First-principles data

NaAlSe2 (I4/mcm)
functional: r2SCAN+rVV10
elastic shear modulus: 16 GPa
elastic modulus (E): 42 GPa

NaLaCr2O8 (I-4)
functional: r2SCAN meta-GGA
cell volume per atom: 13.0 Å^3/atom